{"compound": "AgNO2", "space_group": "Imm2", "system": "Cd substituting for Ag, 1 in 8", "method": "vdW-DF2", "remark": "doubtful: the moment doesn't fit the electron count, so bands are partly filled on this k-mesh", "net spin moment of the cell [μB]": 0.533, "largest spin moment on one atom [μB]": 0.089}
{"compound": "tetragonal cadmium chromium sulfide", "space_group": "I4₁/amd, No. 141", "system": "Al-on-Cd substitution, 1 in every 4 substituted", "method": "LDA", "remark": "doubtful: the moment doesn't fit the electron count, so bands are partly filled on this k-mesh", "net spin moment of the cell [μB]": 24.28, "largest spin moment on one atom [μB]": 3.271}
{"compound": "orthorhombic zinc difluoride", "space_group": "Pbcn, No. 60", "system": "Cu-on-Zn substitution, 25% Cu-doped", "method": "vdW-DF-C09", "net spin moment of the cell [μB]": 1, "largest spin moment on one atom [μB]": 0.702}
{"compound": "Sn4Ge3Si5", "space_group": "Cm", "system": "neutral Si vacancy (site 1 of 5), 36-atom cell", "method": "PBE0", "remark": "doubtful", "net spin moment of the cell [μB]": 0.001}
{"compound": "cubic rubidium telluride", "system": "P-on-Te substitution, 1 in every 8 substituted", "method": "PW91", "net spin moment of the cell [μB]": 1, "largest spin moment on one atom [μB]": 0.844}
{"compound": "double perovskite Ba₂LiOsO₆", "system": "Sr-on-Ba substitution, 25% Sr-doped", "method": "r2SCAN", "net spin moment of the cell [μB]": 1.999, "largest spin moment on one atom [μB]": 0.715}
{"compound": "CaGa2S4", "space_group": "Cccm", "system": "neutral Ga-on-Ca antisite, 28-atom cell", "method": "PBEsol", "net spin moment of the cell [μB]": 0.906, "largest spin moment on one atom [μB]": 0.212}
{"compound": "trigonal ordered AgCl₀.₂₅I₀.₇₅", "space_group": "P3m1, No. 156", "system": "neutral Ag-site vacancy (site 1 of 4), 32-atom simulation cell", "method": "PBE+D3(BJ)", "remark": "doubtful", "net spin moment of the cell [μB]": 0.342, "largest spin moment on one atom [μB]": 0.029}
{"compound": "MgCdSn2O6", "space_group": "R3", "system": "In substituting for Sn (site 2 of 2), 25% In", "method": "PBE+D3", "remark": "doubtful", "net spin moment of the cell [μB]": 0.001, "largest spin moment on one atom [μB]": 0.000}
{"compound": "Ge₂PBr", "system": "Te-on-Br substitution in a sheet, 12.5% Te-doped", "method": "PBE", "remark": "doubtful", "net spin moment of the cell [μB]": 0.329, "largest spin moment on one atom [μB]": 0.038}
{"compound": "rutile-type manganese difluoride", "system": "Fe-on-Mn substitution, 1 in every 8 substituted", "method": "r2SCAN", "net spin moment of the cell [μB]": 1, "largest spin moment on one atom [μB]": 4.603}
{"compound": "orthorhombic lithium hydrogen sulfide", "space_group": "Pmc2₁, No. 26", "system": "Mn-on-Li substitution, 12.5% Mn-doped", "method": "r2SCAN", "net spin moment of the cell [μB]": 4, "largest spin moment on one atom [μB]": 3.886}